First-principles data

[r2SCAN] Ba2Ni2CuN2 (space group Cmce): formation energy = -0.46 eV per atom
[r2SCAN] Ca2 Ga2 Ge1 O7 (space group P2₁): energy of a vacancy of O in a face = 2.54 eV